{"compound": "non-crystalline In–Ga–Zn oxide with [In]:[Ga]:[Zn] = 3:1:2", "system": "O atom (bonded to 2 Ga and 1 Zn; 4.00 Å from the defect) at interstitial H (charge +1; as a hydroxyl; nearest metals Zn at 2.2 Å, Ga at 2.5 Å, Ga at 2.8 Å, Zn at 2.8 Å and In at 3.0 Å)", "method": "HSE06 on r2SCAN geometries", "remark": "such values missed their lab check; a learned potential made the glass", "oxygen-17 quadrupolar coupling C_Q [MHz]": 4.82}
{"compound": "melt-quenched amorphous InGaZnO4 (quench rate 3 K/ps)", "system": "O atom (bonded to 2 In and 2 Zn; 2.83 Å from the defect) at interstitial H (charge +1; as a hydroxyl; nearest metals Zn at 2.3 Å, Ga at 2.4 Å, In at 2.5 Å, In at 2.8 Å and Zn at 3.0 Å)", "method": "HSE06 on r2SCAN geometries", "remark": "such values missed their lab check; a learned potential made the glass; includes a lasting rearrangement of the glass; the sign means little, as η is near 1", "oxygen-17 quadrupolar coupling C_Q [MHz]": 2.80}
{"compound": "non-crystalline In–Ga–Zn oxide with [In]:[Ga]:[Zn] = 5:1:3", "system": "O atom (bonded to 2 Ga and 2 Zn at 1.87 to 2.27 Å), defect-free, quenched sample 2", "method": "HSE06 on r2SCAN geometries", "remark": "such values missed their lab check; a learned potential made the glass", "oxygen-17 quadrupolar coupling C_Q [MHz]": 3.31}
{"compound": "In-Zn-O in the amorphous phase (In:Zn at. ratio 1:1)", "system": "O atom (bonded to 3 In and 1 Zn at 2.04 to 2.22 Å), defect-free, quenched sample 3", "method": "DFT-r2SCAN", "remark": "such values missed their lab check; a learned potential made the glass", "oxygen-17 quadrupolar coupling C_Q [MHz]": -2.05, "asymmetry parameter η of the electric field gradient tensor": 0.44}
{"compound": "non-crystalline In–Ga–Zn oxide with [In]:[Ga]:[Zn] = 1:1:4", "system": "O atom (bonded to 4 Zn at 1.98 to 2.14 Å), defect-free, quenched sample 3", "method": "DFT-r2SCAN", "remark": "such values missed their lab check; a learned potential made the glass", "oxygen-17 quadrupolar coupling C_Q [MHz]": -3.50, "asymmetry parameter η of the electric field gradient tensor": 0.52}
{"compound": "non-crystalline In–Ga–Zn oxide with [In]:[Ga]:[Zn] = 1:1:2", "system": "O atom (bonded to 1 In, 1 Ga and 1 Zn; 3.86 Å from the defect) at interstitial H (charge +1; as a hydroxyl; nearest metals Ga at 2.4 Å, Zn at 2.5 Å, Ga at 3.2 Å, In at 3.3 Å and In at 3.6 Å)", "method": "DFT-r2SCAN", "remark": "such values missed their lab check; a learned potential made the glass", "oxygen-17 quadrupolar coupling C_Q [MHz]": 5.10, "asymmetry parameter η of the electric field gradient tensor": 0.39}
{"compound": "non-crystalline In–Ga–Zn oxide with [In]:[Ga]:[Zn] = 4:2:3", "system": "O atom (bonded to 4 In at 2.19 to 2.29 Å), defect-free, quenched sample 1", "method": "r2SCAN with semicore states", "remark": "such values missed their lab check; a learned potential made the glass", "oxygen-17 quadrupolar coupling C_Q [MHz]": 1.87}
{"compound": "amorphous In2O3 (a-In2O3)", "system": "O atom (bonded to 4 In; 3.02 Å from the defect) at an O vacancy holding one H (charge +1; as H on metal; the missing O was bonded to 3 In; nearest metals In at 1.9 Å, In at 2.0 Å, In at 2.9 Å, In at 3.6 Å and In at 3.7 Å)", "method": "DFT-r2SCAN", "remark": "such values missed their lab check; a learned potential made the glass", "oxygen-17 quadrupolar coupling C_Q [MHz]": 2.90, "asymmetry parameter η of the electric field gradient tensor": 0.32}
{"compound": "amorphous In-Zn oxide (In:Zn = 1:3)", "system": "O atom (bonded to 2 In and 2 Zn; 3.98 Å from the defect) at an O vacancy (charge +2; the missing O was bonded to 4 In; nearest metals In at 2.2 Å, In at 2.5 Å, In at 2.6 Å, In at 2.6 Å and Zn at 2.9 Å)", "method": "HSE06 on r2SCAN geometries", "remark": "such values missed their lab check; a learned potential made the glass", "oxygen-17 quadrupolar coupling C_Q [MHz]": 3.23}
{"compound": "non-crystalline In–Ga–Zn oxide with [In]:[Ga]:[Zn] = 1:2:1", "system": "O atom (bonded to 2 In and 1 Ga at 1.82 to 2.16 Å), defect-free, quenched sample 1", "method": "HSE06 on r2SCAN geometries", "remark": "such values missed their lab check; a learned potential made the glass", "oxygen-17 quadrupolar coupling C_Q [MHz]": 4.81}
{"compound": "In-Ga-O in the amorphous phase (In:Ga at. ratio 1:1)", "system": "O atom (bonded to 2 In and 1 Ga at 1.85 to 2.12 Å), defect-free, quenched sample 3", "method": "LAK on r2SCAN geometries", "remark": "such values missed their lab check; a learned potential made the glass", "oxygen-17 quadrupolar coupling C_Q [MHz]": 5.76}
{"compound": "non-crystalline In–Ga–Zn oxide with [In]:[Ga]:[Zn] = 1:3:2", "system": "O atom (bonded to 1 In and 2 Ga; 3.22 Å from the defect) at interstitial H (charge -1; as a hydroxyl; nearest metals Zn at 2.4 Å, Zn at 2.5 Å, Zn at 2.8 Å, In at 2.9 Å and Ga at 2.9 Å)", "method": "LAK on r2SCAN geometries", "remark": "such values missed their lab check; a learned potential made the glass; metals trap two of the electrons, and in HSE06 such forms are almost never as stable as charge +1", "oxygen-17 quadrupolar coupling C_Q [MHz]": 5.89}
{"compound": "non-crystalline In–Ga–Zn oxide with [In]:[Ga]:[Zn] = 2:1:2", "system": "O atom (bonded to 2 In and 1 Zn at 1.99 to 2.08 Å), defect-free, quenched sample 3", "method": "r2SCAN with semicore states", "remark": "such values missed their lab check; a learned potential made the glass", "oxygen-17 quadrupolar coupling C_Q [MHz]": 4.58}
{"compound": "amorphous Ga2O3 (a-Ga2O3)", "system": "O atom (bonded to 3 Ga at 1.87 to 1.89 Å), defect-free, quenched sample 1", "method": "HSE06 on r2SCAN geometries", "remark": "such values missed their lab check; a learned potential made the glass", "oxygen-17 quadrupolar coupling C_Q [MHz]": 6.58}
{"compound": "non-crystalline In–Ga–Zn oxide with [In]:[Ga]:[Zn] = 2:1:1", "system": "O atom (bonded to 2 In, 1 Ga and 1 Zn; 3.50 Å from the defect) at an O vacancy holding two H (charge +2; as one H on metal and a hydroxyl; the missing O was bonded to 1 In, 1 Ga and 1 Zn; nearest metals Ga at 1.8 Å, Zn at 2.1 Å, In at 2.1 Å, Ga at 3.0 Å and Zn at 3.6 Å)", "method": "LAK on r2SCAN geometries", "remark": "such values missed their lab check; a learned potential made the glass; includes a lasting rearrangement of the glass", "oxygen-17 quadrupolar coupling C_Q [MHz]": 2.49}
{"compound": "amorphous In-Ga-Zn oxide (In:Ga:Zn = 3:1:1)", "system": "O atom (bonded to 3 In and 1 Ga; 3.57 Å from the defect) at interstitial H (charge -1; as H on metal; nearest metals In at 1.8 Å, In at 2.2 Å, Ga at 2.6 Å, In at 2.8 Å and In at 3.4 Å)", "method": "DFT-r2SCAN", "remark": "such values missed their lab check; a learned potential made the glass; usually not the lowest form at this charge; includes a lasting rearrangement of the glass", "oxygen-17 quadrupolar coupling C_Q [MHz]": -2.31, "asymmetry parameter η of the electric field gradient tensor": 0.46}